{"formula": "surface-bound Si(CH₃)₂(N(C(CH₃)(NCH₃))(CH₃)) splitting into surface-bound Me-amd and Si(CH₃)₂ on Co(0001)", "case": "Me-amd: N,N'-dimethylacetamidinate", "xc": "optB88-vdW//rev-vdW-DF2", "remark": "not checked against measurements", "reaction energy (each species adsorbed separately) [eV]": 0.09}
{"formula": "the aqueous cleavage of the Si-H bond of Si(OSiH3)(SiH3)2-H (a cluster model of silicon's native oxide) by HF2⁻", "case": "3 further explicit waters, etchant at 1 mol/L, associative path", "xc": "ωB97M-V/C-PCM//B3LYP-D4", "remark": "this method missed its lab check; no saddle was found, so a constrained structure stands in for it", "Gibbs energy of the first transition state relative to the separated reactants (Si-F forms, 25 °C) [kJ/mol]": 38.5}